Calculations on loss of one H atom from adsorbed C2H5 to the surface, forming CH3CH* and H*, on Si-terminated MoSi2(112) in the tetragonal phase with r²SCAN+rVV10//rev-vdW-DF2 (remark: not checked against measurements) yield a surface reaction energy ΔE, each adsorbate in its own cell of 0.39 eV.
With LC-ωPBE-D3(BJ)/SMD//B3LYP-D4, we obtain for the aqueous cleavage of the Si-O bond of Si(C3H7)(OH)2-OSiH3 (a cluster model of a low-k film or a silane's monolayer) by HF2⁻ (3 further explicit waters, etchant at 1 mol/L, associative path) (remark: this method missed its lab check) a ΔGRC relative to isolated reactants (T = 25 °C) of 18.5 kJ mol⁻¹, a free energy of the Si–F bond-forming transition state TS1 relative to the isolated reactants at 25 °C of 71.4 kJ mol⁻¹, a Gibbs free energy of the intermediate (adduct) relative to the separated reactants at 25 °C of 55.4 kJ mol⁻¹, a ΔG(TS2, Si–O cleavage + H transfer) vs. separated reactants at 25 °C of 66.1 kJ mol⁻¹ and a relative free energy of the product complex (PC) at 25 °C, with the sum of the isolated reactants set to zero of 26.2 kJ mol⁻¹.
Calculations on the gas-phase ion-pair formation e⁻ + AlMe(Me-amd) → AlMe⁺ + Me-amd⁻ + e⁻ (Me-amd: N,N'-dimethylacetamidinato) with B2GP-PLYP-D3(BJ)//ωB97X-D3(BJ) (remark: not checked against measurements) yield a thermodynamic threshold energy at 0 K of 9.41 eV.
Calculations on Zr3As2 (Pnma, No. 62) (r2SCAN structure, axes b < c < a) with PBEsol + Boltzmann transport with a constant mean free path (remark: the same calculation in r2SCAN missed its lab check; a component's sign depends on the scattering that is assumed) yield a 295 K ordinary Hall coeff. (low field, B along a, − for electrons, + for holes) of -0.461 ×10⁻¹⁰ m³/C, an ordinary low-field Hall coefficient RH for B ∥ b at 295 K (negative for electrons) of -14.7 ×10⁻¹⁰ m³/C, a 295 K low-field ordinary Hall coefficient (B along c, electrons negative, holes positive) of 5.42 ×10⁻¹⁰ m³/C and a 295 K ordinary Hall coeff. (low field, avg. over directions, − for electrons, + for holes) of -3.25 ×10⁻¹⁰ m³/C.
With r²SCAN+rVV10, we obtain for Mn/1T-PtSe2 monolayer with one upper-face Se monovacancy (one Mn atom, no substrate) (where it lands from above) (remark: this method missed its lab check) a h above the central plane of the sheet of 1.21 angstrom.
With transition-state theory with Eckart tunneling on PBE0-D3(BJ)//ωB97X-D3(BJ), we obtain for the gas-phase conversion of MoCl5 to Mo(OOH)Cl4 via protonolysis by H2O2 with release of HCl (remark: the same calculation in ωB97M-V missed its lab check on rates) a log10 of the high-pressure-limit rate constant (cm³ molecule⁻¹ s⁻¹) at 100 °C of -16.7, a log10 of the high-pressure-limit rate constant (cm³ molecule⁻¹ s⁻¹) at 200 °C of -16.3, a log10 of the high-pressure-limit rate constant (cm³ molecule⁻¹ s⁻¹) at 300 °C of -15.9 and a log10 of the high-pressure-limit rate constant (cm³ molecule⁻¹ s⁻¹) at 400 °C of -15.7.
Calculations on H loss from adsorbed CH3NCH2 to give CH2NCH2* and H* on β-Mo2N(001) with Mo/N termination with RPBE//rev-vdW-DF2 yield an activation barrier relative to the adsorbed reactant of 0.77 eV and an Ea,app (from the gas-phase reactant) of -0.51 eV.
With scalar-relativistic r²SCAN, we obtain for a neutral Fe atom interacting with a neutral Ge atom in vacuum (lowest electronic state found, classical scattering by the repulsive part of the potential, Ge striking Fe at rest, by laboratory energy) (remark: not checked against measurements) a nuclear stopping cross-section εn at an incident energy of 230 eV of 405 eV Å², a nuclear stopping cross-section εn at an incident energy of 690 eV of 761 eV Å², a nuclear stopping cross-section εn at an incident energy of 2301 eV of 1320 eV Å² and a nuclear stopping cross-section εn at an incident energy of 6902 eV of 2020 eV Å².